Simulation summary

r2SCAN predicts that orthorhombic Fe3Ni4Zn (Pmmm, no. 47) has a states at the Fermi level per eV per atom of its element (Fe 3d) of 0.62, a states at the Fermi level per eV per atom of its element (Ni 3d) of 0.37 and a states at the Fermi level per eV per atom of its element (Zn 3d) of 0.019.
r2SCAN gives SrYS2 (P4/mmm) a states at the Fermi level per eV per atom of its element (Sr 4d) of 0.24, a states at the Fermi level per eV per atom of its element (Y 4d) of 0.76 and a states at the Fermi level per eV per atom of its element (S 3p) of 0.050.
r2SCAN gives CoSn-type RhPb a states at the Fermi level per eV per atom of its element (Rh 4d) of 0.30, a states at the Fermi level per eV per atom of its element (Pb 6s) of 0.031 and a states at the Fermi level per eV per atom of its element (Pb 6p) of 0.28.
r2SCAN predicts that orthorhombic BaPtIn2 (Cmcm, no. 63) has a states at the Fermi level per eV per atom of its element (Ba 5d) of 0.36, a states at the Fermi level per eV per atom of its element (Pt 5d) of 0.19, a states at the Fermi level per eV per atom of its element (In 5s) of 0.052 and a states at the Fermi level per eV per atom of its element (In 5p) of 0.42.
r2SCAN gives orthorhombic Y2Ir2Sn (Immm, no. 71) a states at the Fermi level per eV per atom of its element (Y 4d) of 0.42, a states at the Fermi level per eV per atom of its element (Ir 5d) of 0.59, a states at the Fermi level per eV per atom of its element (Sn 5s) of 0.036 and a states at the Fermi level per eV per atom of its element (Sn 5p) of 0.56.
r2SCAN gives Y3Ni (Pnma) a states at the Fermi level per eV per atom of its element (Y 4d) of 0.95 and a states at the Fermi level per eV per atom of its element (Ni 3d) of 0.26.
r2SCAN gives orthorhombic Pt2Ge3 (Pnma, no. 62) a states at the Fermi level per eV per atom of its element (Pt 5d) of 0.13, a states at the Fermi level per eV per atom of its element (Ge 4s) of 0.029 and a states at the Fermi level per eV per atom of its element (Ge 4p) of 0.22.
r2SCAN gives rhombohedral Mg3Ag4In (R-3m, no. 166) a states at the Fermi level per eV per atom of its element (Ag 4d) of 0.028, a states at the Fermi level per eV per atom of its element (In 5s) of 0.071 and a states at the Fermi level per eV per atom of its element (In 5p) of 0.42.
r2SCAN+rVV10 gives monoclinic AuSnGeTe3 (P2_1/m, no. 11) a states at the Fermi level per eV per atom of its element (Au 5d) of 0.13, a states at the Fermi level per eV per atom of its element (Sn 5s) of 0.11, a states at the Fermi level per eV per atom of its element (Sn 5p) of 0.11, a states at the Fermi level per eV per atom of its element (Ge 4s) of 0.17, a states at the Fermi level per eV per atom of its element (Ge 4p) of 0.092 and a states at the Fermi level per eV per atom of its element (Te 5s) of 0.010.
r2SCAN predicts that monoclinic Sc2Ir2Ga3 (C2/m, no. 12) has a states at the Fermi level per eV per atom of its element (Sc 3d) of 0.65, a states at the Fermi level per eV per atom of its element (Ir 5d) of 0.26, a states at the Fermi level per eV per atom of its element (Ga 4s) of 0.033 and a states at the Fermi level per eV per atom of its element (Ga 4p) of 0.31.
r2SCAN gives tetragonal La8Ir5Ag (I-4, no. 82) a states at the Fermi level per eV per atom of its element (La 5d) of 0.28, a states at the Fermi level per eV per atom of its element (La 4f) of 0.034, a states at the Fermi level per eV per atom of its element (Ir 5d) of 0.083 and a states at the Fermi level per eV per atom of its element (Ag 4d) of 0.018.
r2SCAN gives orthorhombic Ti5Nb3 (Pmm2, no. 25) a states at the Fermi level per eV per atom of its element (Ti 3d) of 1.02 and a states at the Fermi level per eV per atom of its element (Nb 4d) of 0.83.
r2SCAN+rVV10 predicts that orthorhombic Ta2NiSe5 (TNSe) (Cmcm, no. 63) has a states at the Fermi level per eV per atom of its element (Ni 3d) of 0.26, a states at the Fermi level per eV per atom of its element (Ta 5d) of 0.34 and a states at the Fermi level per eV per atom of its element (Se 4p) of 0.092.
r2SCAN predicts that tetragonal Ca5Ag2In (I4/mcm, no. 140) has a states at the Fermi level per eV per atom of its element (Ca 3d) of 0.45, a states at the Fermi level per eV per atom of its element (Ag 4d) of 0.025, a states at the Fermi level per eV per atom of its element (In 5s) of 0.022 and a states at the Fermi level per eV per atom of its element (In 5p) of 0.72.
r2SCAN gives rhombohedral Pd2PtAu2 (R-3m, no. 166) a states at the Fermi level per eV per atom of its element (Pd 4d) of 1.05, a states at the Fermi level per eV per atom of its element (Pt 5d) of 1.38 and a states at the Fermi level per eV per atom of its element (Au 5d) of 0.099.
r2SCAN gives monoclinic Hf2Nb2C3 (C2/m, no. 12) a states at the Fermi level per eV per atom of its element (Hf 5d) of 0.25, a states at the Fermi level per eV per atom of its element (Nb 4d) of 0.63 and a states at the Fermi level per eV per atom of its element (C 2p) of 0.085.